When YTlSSe (P63mc) is calculated with r2SCAN+SOC, the conduction-band effective mass is 0.70 m_0.
We ran BEEF-vdW on neutral nitrogen in an interstitial position in PtCo6Ir (P-6m2) (24-atom cell) (remark: doubtful) and found that its cell spin magnetic moment is 32.91 μ_B.
We ran r2SCAN on a (10-10)-oriented surface of PrBa2SbO6 (R-3) (3.5 Å film) (remark: doubtful: the result may have an error that comes from the set-up or the analysis) and found that its maximum local spin moment is 1.786 μ_B.
When a neutral Ta vacancy (site 1 of 2) in HfTa2TiO8 (Cm) (36-atom cell) is calculated with AM05, the average DOS within approximately ±0.4 eV of the Fermi level is 0.161 states/eV per atom.
When AlAg2 (P-62m) is calculated with PBEsol, the average DOS within approximately ±0.4 eV of the Fermi level is 0.261 states/eV per atom.
We ran PBEsol on Pd2Ni2ZrHf2As4 (Fmm2) and found that its V/N is 18.3 Å³/atom.
When a nanosheet of TaO2I (Cmcm) (2 layers) is calculated with r2SCAN+D3(BJ), the electron affinity (EA) is 4.80 eV.
Experiment gives ScN (cubic, Fm-3m) a density of 4.21 g/cm³ (theoretical density). We ran HSE06 on zinc-blende ScN and found that its unit-cell parameter a is 4.874 Å, its calculated density is 3.383 g/cm^3, its average distance from each atom to its closest neighbor is 2.110 Å and its average distance from Sc to its 4 nearest neighbors is 2.110 Å.
When Cu4Pt2Co (Immm) is calculated with PBEsol, the ΔEf is -0.02 eV per atom.
When AgCd2TlS4 (I-42m) is calculated with r2SCAN+D3(BJ), the computed largest gap near EF is 0.793 eV and the computed energy gap between occupied and unoccupied states is 0.573 eV.
When PtNi3Co2Si6 (Pm) is calculated with BEEF-vdW, the average DOS within approximately ±0.4 eV of the Fermi level is 0.291 states/eV per atom and the enthalpy of mixing ΔH_mix from the P21/m end members CoNi2Si3 and CoPt2Si3 is 11.39 meV/atom.
When a (010)-oriented surface of GaNiPt4 (Cmmm) (11.1 Å film) is calculated with LDA (VWN), the average DOS within approximately ±0.2 eV of the Fermi level is 1.089 states/eV per atom, the spin polarisation in the vicinity of the Fermi level is -16.90 % and the maximum local spin moment is 0.479 μ_B.